Simulation summary

## Ca3SbIBr2 (P4/mmm)
PBEsol results
elastic tensor component C13: 10.13 GPa
elastic tensor component C33: 81.04 GPa
elastic tensor component C44: 14.15 GPa
VRH Poisson's ratio: 0.243
longitudinal wave velocity of the polycrystalline aggregate: 3.905 km s⁻¹
transverse wave speed c_T in a polycrystalline solid: 2.276 km s⁻¹

## B2CS (I-42d)
PBEsol results
elastic tensor component C13: 108.0 GPa
elastic tensor component C33: 477.9 GPa
elastic tensor component C44: 249.3 GPa
VRH Poisson's ratio: 0.130
longitudinal wave velocity of the polycrystalline aggregate: 12.79 km s⁻¹
transverse wave speed c_T in a polycrystalline solid: 8.341 km s⁻¹

## ordered Mg0.5Hg0.5S (P-4m2)
PBEsol results
elastic tensor component C13: 51.96 GPa
elastic tensor component C33: 65.24 GPa
elastic tensor component C44: 24.55 GPa
VRH Poisson's ratio: 0.370
longitudinal wave velocity of the polycrystalline aggregate: 4.016 km s⁻¹
transverse wave speed c_T in a polycrystalline solid: 1.824 km s⁻¹

## SrGaAlTe4 (P4/nbm)
HSE06 results
elastic tensor component C13: 12.70 GPa
elastic tensor component C33: 67.49 GPa
elastic tensor component C44: 16.07 GPa
VRH Poisson's ratio: 0.241
longitudinal wave velocity of the polycrystalline aggregate: 3.038 km s⁻¹
transverse wave speed c_T in a polycrystalline solid: 1.776 km s⁻¹

## VPd2Ag (P4/mmm)
HSE06 results
elastic tensor component C13: 118.6 GPa
elastic tensor component C33: 208.8 GPa
elastic tensor component C44: 68.01 GPa
VRH Poisson's ratio: 0.349
longitudinal wave velocity of the polycrystalline aggregate: 4.650 km s⁻¹
transverse wave speed c_T in a polycrystalline solid: 2.241 km s⁻¹

## Ni5Au (P4/mmm)
PBEsol results
elastic tensor component C13: 186.0 GPa
elastic tensor component C33: 242.2 GPa
elastic tensor component C44: 114.9 GPa
maximum site-projected spin moment: 0.660 μB
VRH Poisson's ratio: 0.336
longitudinal wave velocity of the polycrystalline aggregate: 5.215 km s⁻¹

## Ba2SrSc (P4mm)
PBEsol results
elastic tensor component C13: 10.85 GPa
elastic tensor component C33: 17.63 GPa
elastic tensor component C44: 13.64 GPa
unscreened plasma energy averaged over polarisation directions: 2.034 eV
ω_p (basal plane): 2.049 eV
Drude plasma energy ħω_p along the c axis: 2.006 eV

## Nb3Au (P4/mmm)
PBEsol results
elastic tensor component C13: 153.4 GPa
elastic tensor component C33: 253.9 GPa
elastic tensor component C44: 52.20 GPa
VRH Poisson's ratio: 0.371
longitudinal wave velocity of the polycrystalline aggregate: 4.814 km s⁻¹
transverse wave speed c_T in a polycrystalline solid: 2.180 km s⁻¹

## NiAs-type IrSb
PBEsol results
elastic tensor component C13: 118.2 GPa
elastic tensor component C33: 356.6 GPa
elastic tensor component C44: 77.08 GPa
VRH Poisson's ratio: 0.338
longitudinal wave velocity of the polycrystalline aggregate: 4.465 km s⁻¹
transverse wave speed c_T in a polycrystalline solid: 2.209 km s⁻¹

## ordered Ca2NCl0.5I0.5 (P-6m2)
PBEsol results
elastic tensor component C13: 25.77 GPa
elastic tensor component C33: 108.0 GPa
elastic tensor component C44: 30.00 GPa
VRH Poisson's ratio: 0.236
longitudinal wave velocity of the polycrystalline aggregate: 5.549 km s⁻¹
transverse wave speed c_T in a polycrystalline solid: 3.261 km s⁻¹

## BeAg2Br4 (I-42m)
PBEsol results
elastic tensor component C13: 18.54 GPa
elastic tensor component C33: 28.37 GPa
elastic tensor component C44: 7.95 GPa
VRH Poisson's ratio: 0.373
longitudinal wave velocity of the polycrystalline aggregate: 2.291 km s⁻¹
transverse wave speed c_T in a polycrystalline solid: 1.031 km s⁻¹

## Sr2PdH4 (I4/mmm)
PBEsol results
elastic tensor component C13: 24.04 GPa
elastic tensor component C33: 77.24 GPa
elastic tensor component C44: 16.72 GPa
VRH Poisson's ratio: 0.270
longitudinal wave velocity of the polycrystalline aggregate: 3.918 km s⁻¹
transverse wave speed c_T in a polycrystalline solid: 2.200 km s⁻¹

## LaNiCuGa (R3m)
HSE06 results
elastic tensor component C13: 49.20 GPa
elastic tensor component C33: 107.4 GPa
elastic tensor component C44: 26.65 GPa
VRH Poisson's ratio: 0.320
longitudinal wave velocity of the polycrystalline aggregate: 4.168 km s⁻¹
transverse wave speed c_T in a polycrystalline solid: 2.143 km s⁻¹

## CsNa2BN2 (I4/mmm)
rev-vdW-DF2 results
elastic tensor component C13: 28.74 GPa
elastic tensor component C33: 66.28 GPa
elastic tensor component C44: 18.12 GPa
VRH Poisson's ratio: 0.281
longitudinal wave velocity of the polycrystalline aggregate: 4.489 km s⁻¹
transverse wave speed c_T in a polycrystalline solid: 2.476 km s⁻¹

## ordered Cd0.2Zn0.8S0.8Se0.2 (I-4m2)
PBEsol results
elastic tensor component C13: 60.49 GPa
elastic tensor component C33: 97.47 GPa
elastic tensor component C44: 39.33 GPa
VRH Poisson's ratio: 0.324
longitudinal wave velocity of the polycrystalline aggregate: 4.885 km s⁻¹
transverse wave speed c_T in a polycrystalline solid: 2.495 km s⁻¹

## ordered MgS0.2Te0.8 (I-4m2)
PBEsol results
elastic tensor component C13: 34.61 GPa
elastic tensor component C33: 42.67 GPa
elastic tensor component C44: 17.03 GPa
VRH Poisson's ratio: 0.359
longitudinal wave velocity of the polycrystalline aggregate: 3.936 km s⁻¹
transverse wave speed c_T in a polycrystalline solid: 1.843 km s⁻¹

## HgGeS (P3m1)
PBEsol results
elastic tensor component C13: 22.91 GPa
elastic tensor component C33: 21.69 GPa
elastic tensor component C44: 9.00 GPa
VRH Poisson's ratio: 0.374
longitudinal wave velocity of the polycrystalline aggregate: 2.037 km s⁻¹
transverse wave speed c_T in a polycrystalline solid: 0.914 km s⁻¹

## CaPdAuAg (I-4m2)
PBEsol results
elastic tensor component C13: 83.74 GPa
elastic tensor component C33: 144.1 GPa
elastic tensor component C44: 50.32 GPa
unscreened plasma energy averaged over polarisation directions: 5.367 eV
ω_p (basal plane): 5.196 eV
Drude plasma energy ħω_p along the c axis: 5.695 eV

## thallium(I) hexafluorophosphate (R-3)
HSE06 results
elastic tensor component C13: 7.96 GPa
elastic tensor component C33: 28.00 GPa
elastic tensor component C44: 3.97 GPa
VRH Poisson's ratio: 0.322
longitudinal wave velocity of the polycrystalline aggregate: 2.037 km s⁻¹
transverse wave speed c_T in a polycrystalline solid: 1.044 km s⁻¹

## ordered BaZn0.5Cd0.5 (P4/mmm)
PBEsol results
elastic tensor component C13: 15.81 GPa
elastic tensor component C33: 42.05 GPa
elastic tensor component C44: 19.83 GPa
unscreened plasma energy averaged over polarisation directions: 4.737 eV
ω_p (basal plane): 4.708 eV
Drude plasma energy ħω_p along the c axis: 4.793 eV

## HgSnS2 (P6_3mc)
rVV10 results
elastic tensor component C13: 19.23 GPa
elastic tensor component C33: 79.99 GPa
elastic tensor component C44: 5.02 GPa
VRH Poisson's ratio: 0.390

## Fr5HF4 (I4/m)
PBEsol results
elastic tensor component C13: 10.11 GPa
elastic tensor component C33: 40.76 GPa
elastic tensor component C44: 6.78 GPa
VRH Poisson's ratio: 0.299
longitudinal wave velocity of the polycrystalline aggregate: 2.203 km s⁻¹
transverse wave speed c_T in a polycrystalline solid: 1.179 km s⁻¹

## ordered HfS0.25Se1.75 (P3m1)
rVV10 results
elastic tensor component C13: 11.28 GPa
elastic tensor component C33: 43.17 GPa
elastic tensor component C44: 10.99 GPa
VRH Poisson's ratio: 0.234

## Ti2GeN (R-3m)
PBEsol results
elastic tensor component C13: 121.3 GPa
elastic tensor component C33: 296.6 GPa
elastic tensor component C44: 42.25 GPa
VRH Poisson's ratio: 0.358
longitudinal wave velocity of the polycrystalline aggregate: 6.415 km s⁻¹
transverse wave speed c_T in a polycrystalline solid: 3.013 km s⁻¹